Calculated properties

La2GeAt2 [R-3m]; r²SCAN+rVV10; mean atoms-in-molecules (AIM) charge on La: 1.61 e; mean atoms-in-molecules (AIM) charge on Ge: -1.92 e; mean atoms-in-molecules (AIM) charge on At: -0.65 e
NiFeO(PO4) [Pnma]; r²SCAN+U; K/μ: 2.45; longitudinal speed of sound: 7.39 km/s; shear wave velocity: 3.80 km/s; Debye sound velocity v_D: 4.26 km/s; Debye temp.: 573 K; κ_min: 1.7 W/mK
Tl2PdSe2 [Pbam]; r²SCAN+rVV10; mean Bader basin volume V_Bader of Tl: 27.5 Å3; mean Bader basin volume V_Bader of Pd: 17.6 Å3; mean Bader basin volume V_Bader of Se: 27.1 Å3
Ca5Bi3O [I4/mcm]; HSE06; calculated energy gap: 0.0 eV
Ti8C5O3 [R-3m]; r2SCAN; real part of the relative permittivity at 633 nm: -1.2; dielectric loss factor ε″ at 633 nm wavelength: 9.8
Cu2InGa2 [P6_3/mmc]; r2SCAN; Cu 3d orbital occupancy per atom: 9.7; E_F-referenced center of mass of the occupied Cu 3d partial DOS: -3.55 eV; In 5s orbital occupancy per atom: 1.3; E_F-referenced center of mass of the occupied In 5s partial DOS: -5.29 eV; In 5p orbital occupancy per atom: 2.1; E_F-referenced center of mass of the occupied In 5p partial DOS: -3.35 eV
SrRu2C2 [Fddd]; r2SCAN (remark: metallic, and in good metals electrons carry most of the heat); K/μ: 2.68; longitudinal speed of sound: 6.26 km/s; shear wave velocity: 3.13 km/s; Debye sound velocity v_D: 3.51 km/s; Debye temp.: 433 K; κ_min: 1.2 W/mK
Na2RhO2F [P-3m1]; r2SCAN; effective mass of electrons in the (001) plane: 1.1 m_e
MgHfIrZn [F-43m]; r2SCAN; electronic density of states N(E_F) with SO coupling: 0.52 per eV per atom; cohesive energy including spin-orbit coupling: 4.44 eV atom⁻¹
La3Ni3In8 [C2/m]; r2SCAN; hyperbolic spectral bandwidth Δ(ħω): 0.00 eV; absorptive part ε_2 of the interband dielectric function averaged from 800 to 2500 nm: 39
Ir2PdGa3 [P4/mmm]; r2SCAN; hyperbolic spectral bandwidth Δ(ħω): 0.00 eV; absorptive part ε_2 of the interband dielectric function averaged from 800 to 2500 nm: 20
Ca2ScRh4Sb3 [P-4m2]; r2SCAN; abs(C_Q) for Sc: 12.3 MHz; highest NQR transition frequency for Sc: 2.64 MHz
CoRuAl2 [P4/mmm]; r2SCAN; formation energy per atom: -0.6 eV atom⁻¹
Rb3K2InBr6 [C2/m]; r²SCAN+rVV10 shifted to the HSE06 gap; lowest photon energy with direct absorption coefficient α_dir ≥ 1 μm⁻¹: 4.02 eV; calculated onset energy in excess of the band gap E_g: 0.06 eV; lowest photon energy with direct absorption coefficient α_dir ≥ 10 μm⁻¹: 4.55 eV; direct absorption coefficient at 589 nm: 0.00 per μm; ideal PCE at 0.5 μm absorber thickness (direct transitions only): 0.0 %
CaMgAu2 [R-3m]; r2SCAN; hyperbolic spectral bandwidth Δ(ħω): 0.00 eV; absorptive part ε_2 of the interband dielectric function averaged from 800 to 2500 nm: 20
Mg14InSn [P4/mmm]; r2SCAN; absorption cross section per unit volume of a small sphere in water from 400 to 700 nm: 6.7 μm²/μm³; absorption cross section per unit volume of a small sphere in water from 700 to 1350 nm: 1.6 μm²/μm³
nadorite (PbSbO2Cl); r2SCAN; electron m* (∥ c): 0.30 m_e; electron effective mass m_e* along the a direction: 0.33 m_e; effective electron mass in the b direction: 0.44 m_e
AuSn5P4 [I4/mmm]; r2SCAN; mean atoms-in-molecules (AIM) charge on Au: -0.78 e; mean atoms-in-molecules (AIM) charge on Sn: 0.89 e; mean atoms-in-molecules (AIM) charge on P: -0.92 e
LaNb2Os2 [I4/mmm]; r2SCAN; La 5d projected DOS at the Fermi level (states/eV per La atom): 0.58; La 4f projected DOS at the Fermi level (states/eV per La atom): 0.057; Nb 4d projected DOS at the Fermi level (states/eV per Nb atom): 0.69; Os 5d projected DOS at the Fermi level (states/eV per Os atom): 0.34
Fe2IrO6 [Pnnm]; r²SCAN+U; formation energy per atom: -1.2 eV atom⁻¹
TiIrPtZn [I-4m2]; r2SCAN; EFG V_zz (Ti): -1.05 ×10²¹ V/m²; EFG asymmetry parameter η at the Ti site: 0.00; abs(C_Q) for Ti: 6.27 MHz; highest NQR transition frequency for Ti: 1.34 MHz; EFG V_zz (Zn): -0.67 ×10²¹ V/m²; EFG asymmetry parameter η at the Zn site: 0.00
GaCrO3 [C2/c]; r²SCAN+U; elastic constant C46: 14.9 GPa
RbBiMn2Cl8 [P-1]; r²SCAN+U+rVV10; convex hull distance ΔE_hull: 81 meV per atom; mass per unit volume: 3.37 g/cm³; formation energy with SOC: -1.484 eV atom⁻¹
Y3Ga3Ge2 [Cmcm]; r2SCAN; formation energy per atom: -0.7 eV atom⁻¹